Computed values

the study of doping limits (r2SCAN, against HSE06's band edges) run on monoclinic PbTi9O20 (C2/m) finished: CBM energy minus n-type Fermi-level pinning energy = 1.27 eV
the study of doping limits (r2SCAN+rVV10, against HSE06's band edges) run on monoclinic Cu2CdGeTe2S2 (C2) finished: CBM energy minus n-type Fermi-level pinning energy = 0.49 eV, p-type pinning level E_pin − E_VBM = -0.04 eV, lower of the n-type and p-type doping limits = -0.04 eV
the study of doping limits (r2SCAN, against HSE06's band edges) run on orthorhombic BaAu2SnS4 (C2221) finished: CBM energy minus n-type Fermi-level pinning energy = 0.39 eV
the study of doping limits (r2SCAN, against HSE06's band edges) run on Ba2SrSeO6 (Fm-3m) finished: CBM energy minus n-type Fermi-level pinning energy = 2.00 eV
the study of doping limits (r2SCAN, against HSE06's band edges) run on rhombohedral B6As (R-3m) finished: CBM energy minus n-type Fermi-level pinning energy = 0.148 eV, p-type pinning level E_pin − E_VBM = -0.87 eV
the study of doping limits (r2SCAN, against HSE06's band edges) run on tetragonal TmVO4 (I41/amd) finished: CBM energy minus n-type Fermi-level pinning energy = -0.86 eV, p-type pinning level E_pin − E_VBM = 1.10 eV
the study of doping limits (r2SCAN, against HSE06's band edges) run on triclinic RuSi4P4 (P1) finished: CBM energy minus n-type Fermi-level pinning energy = -0.17 eV, p-type pinning level E_pin − E_VBM = 0.40 eV, lower of the n-type and p-type doping limits = -0.17 eV
the study of doping limits (r2SCAN+rVV10, against HSE06's band edges) run on orthorhombic Sr2ZnP2 (Cmc21) finished: CBM energy minus n-type Fermi-level pinning energy = 0.168 eV, p-type pinning level E_pin − E_VBM = -0.26 eV
the study of doping limits (r2SCAN, against HSE06's band edges) run on Ga3O3N (R-3m) finished: CBM energy minus n-type Fermi-level pinning energy = -0.11 eV, p-type pinning level E_pin − E_VBM = 2.76 eV
the study of doping limits (r2SCAN, against HSE06's band edges) run on cubic GeSi7 (P-43m) finished: CBM energy minus n-type Fermi-level pinning energy = -1.375 eV, p-type pinning level E_pin − E_VBM = -1.45 eV
the study of doping limits (r2SCAN+rVV10, against HSE06's band edges) run on tetragonal CuGa3As2Te2 (P-4m2) finished: CBM energy minus n-type Fermi-level pinning energy = 0.41 eV, p-type pinning level E_pin − E_VBM = -0.41 eV, larger of the n-type and p-type doping limits = 0.41 eV
the study of doping limits (r2SCAN, against HSE06's band edges) run on orthorhombic Ba3Ti2O7 (Fmm2) finished: CBM energy minus n-type Fermi-level pinning energy = -0.76 eV, p-type pinning level E_pin − E_VBM = 1.20 eV, lower of the n-type and p-type doping limits = -0.76 eV
the study of doping limits (r2SCAN, against HSE06's band edges) run on tetragonal ZnBeS2 (I-42d) finished: CBM energy minus n-type Fermi-level pinning energy = 0.718 eV, p-type pinning level E_pin − E_VBM = -0.25 eV
the study of doping limits (r2SCAN+rVV10, against HSE06's band edges) run on monoclinic YSb3Se6 (P21/m) finished: CBM energy minus n-type Fermi-level pinning energy = 0.23 eV, p-type pinning level E_pin − E_VBM = 0.02 eV
the study of doping limits (r2SCAN+rVV10, against HSE06's band edges) run on orthorhombic Mg5Se4S (Immm) finished: CBM energy minus n-type Fermi-level pinning energy = -0.20 eV, p-type pinning level E_pin − E_VBM = -0.16 eV
the study of doping limits (r2SCAN, against HSE06's band edges) run on Bi2O2S (Pnnm) finished: CBM energy minus n-type Fermi-level pinning energy = -0.36 eV, p-type pinning level E_pin − E_VBM = 0.85 eV
the study of doping limits (r2SCAN+rVV10, against HSE06's band edges) run on tetragonal Mg2SeS (I-42d) finished: CBM energy minus n-type Fermi-level pinning energy = -0.64 eV, p-type pinning level E_pin − E_VBM = 0.46 eV, lower of the n-type and p-type doping limits = -0.64 eV
the study of doping limits (r2SCAN, against HSE06's band edges) run on orthorhombic Cu2SiS3 (Cmc21) finished: CBM energy minus n-type Fermi-level pinning energy = 1.14 eV, p-type pinning level E_pin − E_VBM = -0.44 eV, larger of the n-type and p-type doping limits = 1.14 eV
the study of doping limits (r2SCAN, against HSE06's band edges) run on orthorhombic Ti3Sn2O10 (Cmm2) finished: CBM energy minus n-type Fermi-level pinning energy = -0.013 eV, p-type pinning level E_pin − E_VBM = 1.51 eV
the study of doping limits (r2SCAN, against HSE06's band edges) run on tetragonal BeZnSi2As4 (I-42m) finished: CBM energy minus n-type Fermi-level pinning energy = -0.03 eV, p-type pinning level E_pin − E_VBM = -0.31 eV
the study of doping limits (r2SCAN+rVV10, against HSE06's band edges) run on tetragonal Ga2AlAs3 (I-4m2) finished: CBM energy minus n-type Fermi-level pinning energy = -0.09 eV, p-type pinning level E_pin − E_VBM = -0.57 eV
the study of doping limits (r2SCAN, against HSE06's band edges) run on tetragonal SiS2 (I-42d) finished: CBM energy minus n-type Fermi-level pinning energy = 0.00 eV, p-type pinning level E_pin − E_VBM = -0.14 eV, larger of the n-type and p-type doping limits = 0.00 eV
the study of doping limits (r2SCAN, against HSE06's band edges) run on rhombohedral Li2Ta4O11 (R-3c) finished: CBM energy minus n-type Fermi-level pinning energy = 0.75 eV
the study of doping limits (r2SCAN, against HSE06's band edges) run on ilmenite CdSnO3 (R-3) finished: CBM energy minus n-type Fermi-level pinning energy = -1.46 eV, p-type pinning level E_pin − E_VBM = 1.79 eV, lower of the n-type and p-type doping limits = -1.46 eV
the study of doping limits (r2SCAN+rVV10, against HSE06's band edges) run on tetragonal BeCdSn2As4 (I-42m) finished: CBM energy minus n-type Fermi-level pinning energy = -0.49 eV, p-type pinning level E_pin − E_VBM = 0.01 eV
the study of doping limits (r2SCAN+rVV10, against HSE06's band edges) run on tetragonal Ba2InO3I (P4/nmm) finished: CBM energy minus n-type Fermi-level pinning energy = 0.38 eV, p-type pinning level E_pin − E_VBM = 0.89 eV
the study of doping limits (r2SCAN+rVV10, against HSE06's band edges) run on rhombohedral GaGeSe (R-3m) finished: CBM energy minus n-type Fermi-level pinning energy = -0.23 eV, p-type pinning level E_pin − E_VBM = -0.79 eV
the study of doping limits (r2SCAN+rVV10, against HSE06's band edges) run on rhombohedral Pb4SeS3 (R-3m) finished: CBM energy minus n-type Fermi-level pinning energy = -0.27 eV, p-type pinning level E_pin − E_VBM = -0.65 eV
the study of doping limits (r2SCAN, against HSE06's band edges) run on YAG (Y3Al5O12) (Ia-3d) finished: CBM energy minus n-type Fermi-level pinning energy = -0.16 eV, p-type pinning level E_pin − E_VBM = 0.84 eV
the study of doping limits (r2SCAN, against HSE06's band edges) run on chalcopyrite ZnSiAs2 (I-42d) finished: CBM energy minus n-type Fermi-level pinning energy = 0.444 eV, p-type pinning level E_pin − E_VBM = -0.37 eV
the study of doping limits (r2SCAN, against HSE06's band edges) run on tetragonal Zn2GeS4 (I-42m) finished: CBM energy minus n-type Fermi-level pinning energy = 0.96 eV, p-type pinning level E_pin − E_VBM = 0.79 eV
the study of doping limits (r2SCAN, against HSE06's band edges) run on rhombohedral NaNbO3 (R3c) finished: CBM energy minus n-type Fermi-level pinning energy = -0.14 eV, p-type pinning level E_pin − E_VBM = 1.65 eV